Computed values

| Crystal | Space group | System | Functional | Remark | Result |
|---|---|---|---|---|---|
| VNiBi | P63/mmc | - | HISS | not the ground state | theoretical band gap E_g 0.00 eV |
| Al₂BGaInP₅ | Cm, no. 8 | - | PET-OMAD-S (machine-learned potential) | - | bulk modulus 86 GPa |
| Hf₃SSeTe₄ | P3m1, no. 156 | at 8 GPa | r2SCAN+D3(BJ) | - | mean density of states in a window of roughly ±0.2 eV centred on E_F 0.232 states/eV per atom |
| lutetium aluminum oxide (Lu₃AlO₆) | Cmc2₁, no. 36 | +2.4% biaxial strain in the (100) plane | PET-OMAD-S (machine-learned potential) | - | elastic strain energy 8.305 meV per atom; ⟨σ_∥⟩ (tension positive) 4.457 GPa |